Ga substituting for Zn (site 6 of 6) in CdZn3S2Te2 [Cm] (1 in 12) was studied in PBE0, where its calculated energy gap between occupied and unoccupied states equals 0.000 eV.

Within r²SCAN, the (001) face of TlFeBr4 [Pnna, no. 52] (15.2 Å film) (remark: not the ground state) is found to have a magnetic moment of 0.83 μ_B/atom.

BaMgAg2V2O8 [P-3, no. 147] was studied in HSE06, where its calculated largest energy gap near the Fermi level equals 4.374 eV and its calculated energy gap between occupied and unoccupied states equals 4.374 eV.

A neutral Pt-on-Fe antisite (site 2 of 3) in Fe3PtAl4 [P4/mmm] (32-atom cell) was studied in PBEsol (remark: doubtful), where its M_tot per cell equals 2.343 μ_B.

Y2Co2Zn [Immm, no. 71] was studied in r²SCAN, where its cell parameter a equals 4.101 Å, its unit-cell parameter b equals 5.404 Å and its c equals 8.152 Å.

Within HSE06, Rb2Mo3As3 [P-6m2, no. 187] is found to have an electronic DOS in a window of about ±0.4 eV centered on the Fermi energy of 0.316 states/eV per atom.

Ti on the Ba site in cubic barium disilicide (1 in 8) was studied in r²SCAN (remark: doubtful: it includes the strain energy of another functional's geometry), where its substitution energy E_sub equals 2.62 eV.

Ba2CrNbO6 [Fm-3m, no. 225] was studied in LDA+U (remark: not the ground state), where its largest local spin magnetic moment μ_spin equals 2.820 μ_B.

Within HSE06, neutral Sb on the Y site in Y2Sc2CSb2 [I4/mmm, no. 139] (35-atom cell) is found to have an electronic DOS in a window of about ±0.4 eV centered on the Fermi energy of 0.570 states/eV per atom.

Within HSE06, the (100) face of ordered In0.6Ga0.4Sb [I-4m2, no. 119] (4.5 Å film) is found to have a VBM depth below vacuum of 5.11 eV.

Within PBEsol, RbNaCdO2 [C2/c, no. 15] is found to have a calculated bandgap of 1.23 eV.

Ba3SrAu4Sn4 [C2/m] was studied in PET-MAD-S 1.6 (machine-learned potential), where its B0 equals 45 GPa.

Nb substituting for Hf (4-fold site) in HfZrS3Te [P2/m] (1 in 4) was studied in r2SCAN+D3(BJ), where its substitution energy E_sub equals 2.02 eV.

An ultrathin sheet of LaH2Cl [R-3m, no. 166] (1 layer) was studied in r2SCAN+D4, where its VBM depth below vacuum equals 6.48 eV.

A neutral Cd-on-Mg antisite in MgCdO2 [Pmmn] (32-atom cell) was studied in PBEsol, where its calculated largest energy gap near the Fermi level equals 0.459 eV and its calculated energy gap between occupied and unoccupied states equals 0.459 eV.

A thin film exposing the (100) face of CuNiO2 (about 7 Å thick (on the ordered crystal's own axes), with Ag for the outermost Cu) was studied in r²SCAN, where its calculated bandgap equals 0.00 eV.